DFT results

SiH₄ on the siloxane-terminated α-quartz SiO₂(0001) surface, molecular adsorption, coverage 0.70 nm⁻²
functional: r2SCAN+rVV10
remark: not checked against measurements
binding energy to the surface (negative if bound): -0.17 eV

HfF₄ adsorbed on the clean RuO₂(110) surface, molecular adsorption, coverage 0.85 nm⁻²
functional: rev-vdW-DF2
remark: the same calculation in r2SCAN+rVV10 missed its lab check
binding energy to the surface (negative if bound): -2.34 eV